{"compound": "(Ca, Si) co-doped layered hexagonal Al0.67Sc0.33N with 4.17% Ca and 4.17% Si on the cation sites, layers held flat", "system": "fully relaxed, single Al28Sc16Si2Ca2N48 SQS", "method": "r2SCAN+rVV10", "mean net Bader charge of Al [e]": 2.51, "mean net Bader charge of Sc [e]": 1.88, "mean net Bader charge of Si [e]": 3.09, "mean net Bader charge of Ca [e]": 1.39, "mean net Bader charge of N [e]": -2.27}
{"compound": "zinc blende Al0.83Sc0.17N doped with 4.17% La on the cation sites", "system": "fully relaxed, single Al38Sc8La2N48 SQS", "method": "r2SCAN+rVV10", "mean net Bader charge of Al [e]": 2.48, "mean net Bader charge of Sc [e]": 1.86, "mean net Bader charge of La [e]": 1.78, "mean net Bader charge of N [e]": -2.35}
{"compound": "(Sr, Sn) co-doped layered hexagonal AlN with 4.17% Sr and 4.17% Sn on the cation sites, layers held flat", "system": "fully relaxed, single Al44Sr2Sn2N48 SQS", "method": "r2SCAN+rVV10", "mean net Bader charge of Al [e]": 2.52, "mean net Bader charge of Sr [e]": 1.36, "mean net Bader charge of Sn [e]": 2.15, "mean net Bader charge of N [e]": -2.46}
{"compound": "zinc blende AlN with Zn on 8.33% of the cation sites and Ta on 4.17% of the cation sites", "system": "stress-free, one quasi-random Al42Zn4Ta2N48 cell", "method": "r2SCAN+rVV10", "mean net Bader charge of Al [e]": 2.49, "mean net Bader charge of Ta [e]": 2.49, "mean net Bader charge of Zn [e]": 1.07, "mean net Bader charge of N [e]": -2.37}